Simulation summary

| formula | case | theory | remark | core-level Co 2p3/2 binding energy (from the Fermi level, calibrated to one measured line) [eV] |
|---|---|---|---|---|
| clean Co(0001) | surface Co atom (bonded to 9 Co, and to C and O of the adsorbate; 0.1 Å above the adsorbate-free surface's top heavy atom) beside intact adsorbed MeCHO, coverage 1.19 per nm² | RPBE ΔSCF on r2SCAN+rVV10 geometries | its calibration, in a metal, may not carry over; about the mean of a spin-split line | 778.29 |
| clean Si-Co-Si trilayer-terminated CoSi₂(111) | surface Co atom (bonded to 7 Si, and to C of the adsorbate; 0.5 Å below the adsorbate-free surface's top heavy atom) beside reacted CF2 (split into CF (on Co and Si) and F (on Si)), coverage 0.91 per nm² | PBEsol ΔSCF on r2SCAN+rVV10 geometries | its lab check passed, but had no case like this; its calibration, in a metal, may not carry over; other products may be lower | 778.38 |